DFT results

## amorphous form of InGaZnO4, O atom (neighbours Ga at 1.82 Å (which has 4 O), Ga at 1.84 Å (4 O), Zn at 2.05 Å (6 O); 2.88 Å from the defect) at an O vacancy (charge 0; the missing O was bonded to 2 Ga and 1 Zn; nearest metals Ga at 1.1 Å, Zn at 2.1 Å, Ga at 2.8 Å, Ga at 3.0 Å and Ga at 3.2 Å)
DFT-r2SCAN results
remark: not checked against measurements; a learned potential made the glass; with the core hole its sign may differ
initial-state contribution to the O 1s binding energy shift from the average over O atoms in the defect-free film: -0.27 eV
initial-state oxygen 1s core-electron binding energy minus that of the same atom without the defect: -0.62 eV